Calculated properties

Cu2MoCl6 (R-3, No. 148)
functional: rev-vdW-DF2
net moment: 0.22 μB/atom

NbMoGa6 (P4/mmm, No. 123), constrained to the NbMoAl6 lattice
functional: DFT (r2SCAN)
net moment: 0.10 μB/atom

WFeIr2 (P4/mmm), on the lattice of NbFeIr2
functional: DFT-PBEsol
net moment: 0.00 μB/atom

Cr5Al2CN2 (R-3m, No. 166), constrained to the Ti5Al2CN2 lattice
functional: DFT (r2SCAN)
net moment: 1.25 μB/atom